Calculated properties

| Formula | Symmetry | System | Theory | Remark | Surface energy per unit area [J/m2] |
|---|---|---|---|---|---|
| YMoN₃ | No. 15 | (010) face | r2SCAN | - | 1.1 |
| Li₃Ni₄Cu | No. 53 | (011) face | r2SCAN | - | 1.4 |
| HfTaRe | Imma | (211) surface | r2SCAN | - | 3.1 |
| Sr₃Ga₂As₄ | No. 15 | (10-1) face | r2SCAN+rVV10 | - | 0.6 |
| Mn3CoSi4 | R3 | (11-23) surface | r2SCAN | - | 1.8 |
| Cu₂ZnSiSe₂S₂ | No. 1 | (101) face | r2SCAN | - | 0.5 |
| Ba₂BiIrO₆ | No. 148 | (11-20) face | r2SCAN | - | 0.7 |
| NdNiSiN | No. 129 | (110) face, no spin | PBEsol | - | 1.7 |
| SrSn₄O₉ | No. 150 | (01-11) face | r2SCAN | perhaps lowered by a distortion | 1.0 |
| ZrSnSe₄ | No. 44 | (015) face | r2SCAN+rVV10 | - | 0.3 |
| Cd₂Mn₃O₈ | No. 12 | (100) face | r2SCAN+U | - | 1.0 |
| Fe14CoAl | Cmmm | (111) surface | r2SCAN | - | 2.5 |
| BaGeTeO6 | P312 | (11-22) surface | r2SCAN | - | 0.9 |
| Bi₂₄Sb₂O₄₁ | No. 16 | (111) face | r2SCAN | - | 0.6 |
| Sr₂PtGa | No. 160 | (0001) face | r2SCAN | - | 0.2 |
| GaSb₂Te | No. 123 | (310) face | r2SCAN+rVV10 | - | 0.5 |
| HgTi(AsO4)2 | C2/m | (11-2) surface | r2SCAN | - | 0.6 |
| Zn₂SiSe₄ | No. 82 | (123) face | r2SCAN+rVV10 | - | 0.7 |
| CaMnPF | No. 129 | (001) face | r2SCAN | may be polar | 1.1 |
| PdAu₃ | No. 139 | (110) face | r2SCAN+rVV10 | - | 1.6 |
| Ti₂TlC | No. 194 | (0001) face | r2SCAN | - | 1.8 |
| Cu₂MgIn₂S₅ | No. 5 | (42-3) face | r2SCAN | - | 0.6 |
| BaO₂ (barium peroxide) | No. 205 | (110) face | r2SCAN | - | 0.2 |
| ScHfSbO6 | P312 | (10-12) surface | r2SCAN | - | 1.1 |